Computed values

AgInGeO4 in I-4 by r²SCAN (remark: doubtful) -> directionally averaged hole effective mass (harmonic mean) 3.479 m_e
Pb2H2O2ClBr in P3m1 by HSE06 -> volume per atom 19.8 Å³/atom
In4GaPAs4 in Imm2, -2.4% uniaxial strain along [010], other dimensions held by r2SCAN+SOC -> strain energy per atom 5.628 meV atom⁻¹, uniaxial stress σ (positive in tension) -2.863 GPa
Ti2Ge in P4/nmm by PBEsol -> formation energy per atom -0.66 eV/atom